Calculated properties

Task: estimate the HSE06 on r²SCAN geometries result for an O atom (bonded to 3 Ga at 1.86 to 2.06 Å) in a-InGaO (In:Ga = 1:2) (no defects, quench #7) (remark: such values missed their lab check; a learned potential made the glass; the sign means little, as η is near 1).
Answer: ¹⁷O quadrupolar coupling constant C_Q 4.64 MHz

Q: What does r²SCAN give for an O atom (bonded to 1 In and 2 Ga; 3.45 Å from the defect) at interstitial H (charge +1; as a hydroxyl; nearest metals Ga at 2.4 Å, Ga at 2.4 Å, Ga at 2.7 Å, In at 3.1 Å and Ga at 3.1 Å) in amorphous In-Ga-Zn oxide (In:Ga:Zn = 1:4:1) (remark: such values missed their lab check; a learned potential made the glass)?
A: The ¹⁷O quadrupolar coupling constant C_Q is 5.47 MHz and the quadrupole asymmetry parameter η is 0.31.

Task: estimate the HSE06 on r²SCAN geometries result for an O atom (bonded to 3 In at 2.03 to 2.18 Å) in a-InZnO (In:Zn = 2:1) (no defects, quench #5) (remark: such values missed their lab check; a learned potential made the glass).
Answer: ¹⁷O quadrupolar coupling constant C_Q 2.86 MHz

Task: estimate the r²SCAN result for an O atom (bonded to 3 In; 3.40 Å from the defect) at an O vacancy (charge +2; the missing O was bonded to 3 In; nearest metals In at 2.0 Å, In at 2.1 Å, In at 2.2 Å, In at 3.4 Å and In at 3.6 Å) in amorphous form of In2O3 (remark: such values missed their lab check; a learned potential made the glass).
Answer: ¹⁷O quadrupolar coupling constant C_Q 4.66 MHz and quadrupole asymmetry parameter η 0.40

Task: estimate the r²SCAN result for an O atom (bonded to 4 In; 3.87 Å from the defect) at interstitial H (charge +1; as a hydroxyl; nearest metals Ga at 2.5 Å, Ga at 2.6 Å, Ga at 2.6 Å, Zn at 2.7 Å and In at 2.8 Å) in amorphous 2:3:1 indium-gallium-zinc oxide (remark: such values missed their lab check; a learned potential made the glass).
Answer: ¹⁷O quadrupolar coupling constant C_Q -1.68 MHz and quadrupole asymmetry parameter η 0.31

Q: What does HSE06 on r²SCAN geometries give for an O atom (bonded to 4 In; 2.52 Å from the defect) at an O vacancy (charge +2; the missing O was bonded to 4 In; nearest metals In at 2.0 Å, In at 2.5 Å, In at 2.9 Å, In at 3.0 Å and Zn at 3.2 Å) in a-InZnO (In:Zn = 5:1) (remark: such values missed their lab check; a learned potential made the glass; includes a lasting rearrangement of the glass)?
A: The ¹⁷O quadrupolar coupling constant C_Q is 2.10 MHz.

Task: estimate the r²SCAN result for an O atom (bonded to 2 In and 2 Zn at 1.95 to 2.24 Å) in amorphous 2:1:3 indium-gallium-zinc oxide (no defects, quench #3) (remark: such values missed their lab check; a learned potential made the glass).
Answer: ¹⁷O quadrupolar coupling constant C_Q 2.21 MHz and quadrupole asymmetry parameter η 0.45

Q: What does LAK on r²SCAN geometries give for an O atom (bonded to 2 In and 1 Ga; 3.89 Å from the defect) at an O vacancy holding one H (charge -1; as H on metal; the missing O was bonded to 2 In and 1 Ga; nearest metals Ga at 1.5 Å, In at 2.0 Å, In at 2.6 Å, In at 3.2 Å and Ga at 3.2 Å) in amorphous In-Ga oxide (In:Ga = 2:1) (remark: such values missed their lab check; a learned potential made the glass; it may ionize in a larger cell; metals trap two of the electrons, and in HSE06 such forms are almost never as stable as charge +1)?
A: The ¹⁷O quadrupolar coupling constant C_Q is 3.82 MHz.

Task: estimate the HSE06 on r²SCAN geometries result for an O atom (bonded to 1 In and 3 Zn at 1.90 to 2.19 Å) in amorphous In-Ga-Zn oxide (In:Ga:Zn = 5:1:3) (defect-free, quenched sample 6) (remark: such values missed their lab check; a learned potential made the glass).
Answer: ¹⁷O quadrupolar coupling constant C_Q 0.86 MHz

Q: What does HSE06 on r²SCAN geometries give for an O atom (bonded to 1 In, 1 Ga and 1 Zn; 3.38 Å from the defect) at interstitial H (charge -1; as a hydroxyl; nearest metals Ga at 2.4 Å, Ga at 2.6 Å, Ga at 2.6 Å, Zn at 2.7 Å and Zn at 2.8 Å) in amorphous 1:1:4 indium-gallium-zinc oxide (remark: such values missed their lab check; a learned potential made the glass; it may ionize in a larger cell; metals trap two of the electrons, and in HSE06 such forms are almost never as stable as charge +1; includes a lasting rearrangement of the glass)?
A: The ¹⁷O quadrupolar coupling constant C_Q is 5.63 MHz.

Task: estimate the r²SCAN result for an O atom (bonded to 2 Ga and 1 Zn; to 1 In, 1 Ga and 1 Zn without the defect; 2.47 Å from the defect) at an O vacancy with one H 3.0 Å away (charge -1; as H on metal; the missing O was bonded to 1 In, 1 Ga and 1 Zn; the metals nearest to the vacant site are Zn at 1.6 Å, In at 2.0 Å, Ga at 2.5 Å, Zn at 3.1 Å and Zn at 3.5 Å) in amorphous InGaZnO4 cooled from the melt at 270 K/ps (remark: such values missed their lab check; a learned potential made the glass; it may ionize in a larger cell; metals trap two of the electrons, and in HSE06 such forms are almost never as stable as charge +1; includes a lasting rearrangement of the glass).
Answer: ¹⁷O quadrupolar coupling constant C_Q 5.18 MHz and quadrupole asymmetry parameter η 0.45

Q: What does LAK on r²SCAN geometries give for an O atom (bonded to 1 In, 1 Ga and 1 Zn; 3.47 Å from the defect) at an O vacancy (charge +2; the missing O was bonded to 1 In and 3 Zn; nearest metals Zn at 2.2 Å, Zn at 2.2 Å, Zn at 2.3 Å, In at 2.4 Å and Zn at 3.0 Å) in amorphous 1:3:6 indium-gallium-zinc oxide (remark: such values missed their lab check; a learned potential made the glass; includes a lasting rearrangement of the glass)?
A: The ¹⁷O quadrupolar coupling constant C_Q is 2.82 MHz.